Simulation summary

With r2SCAN+rVV10//rev-vdW-DF2, we obtain for the reaction MoO2(acac)2* → MoO(acac)2* + O* on Mo(110) precovered with 1.1 acac per nm² (1.75 nm² cell, acac: acetylacetonate) (remark: the same calculation in rev-vdW-DF2 missed its lab check on clean surfaces' barriers; the saddle has no imaginary mode on a rigid slab; the search may have missed a lower arrangement of the layer) an apparent activation energy relative to the gas-phase reactant of -6.44 eV.
Calculations on the reaction Rh(EtCp)(cod)* → Rh(cod)* + (EtCp)* on Rh(111) precovered with 10.2 H per nm² (1.57 nm² cell, cod: 1,5-cyclooctadiene) with r2SCAN+rVV10//rev-vdW-DF2 (remark: the same calculation in rev-vdW-DF2 missed its lab check on clean surfaces' barriers; the path may rise further; any barrier to entering the layer is left out; only an estimate, as no saddle converged; the slab's lower magnetic state isn't used) yield an apparent activation energy relative to the gas-phase reactant of -1.42 eV.
Calculations on the splitting of surface-bound CH$_3$CH(CH$_3$)OH into surface-bound CH$_3$CH(CH$_2$)OH and H on the ruthenium (0001) surface already carrying 1.9 cyclopentadienyl ligands per square nanometer (1.59 nm² cell) with rev-vdW-DF2 (remark: this method missed its lab check on clean surfaces' barriers; any barrier to entering the layer is left out) yield an apparent activation energy relative to the gas-phase reactant of -0.01 eV.
With optB88-vdW//rev-vdW-DF2, we obtain for the reaction (CH3)2NNH2* → CH3N(CH2)NH2* + H* on Ir(111) precovered with 7.8 CO per nm² (1.03 nm² cell) (remark: the same calculation in rev-vdW-DF2 missed its lab check on clean surfaces' barriers; the layer rearranges into a higher form than its reference, and a lower one may exist; any barrier to entering the layer is left out) an apparent activation energy relative to the gas-phase reactant of 0.09 eV.